DFT results

At the GGA-PBE level, Ni3 Pd2 Pt1 Si3 (010) in Amm2, no. 38 (10.6 Å thick layer) shows a density of states within about 0.2 eV of the Fermi level of 0.355 states/eV per atom. According to MACE-MPA-0 (machine-learned potential), C2 Ga1 V1 in R3m, no. 160 has a formation energy of 0.3 eV/atom. At the GGA-PBEsol level, Ba1 Na1 P1 (10-10) in P-62m, no. 189 (6.8 Å thick layer) shows an ionization potential of 2.6 eV. At the r2SCAN meta-GGA level, P_S (site 3 of 5) in a sheet of Hf1 S5 Se1 Sn2 (with 6.67% phosphorus) (remark: doubtful) shows a work function of 6.5 eV.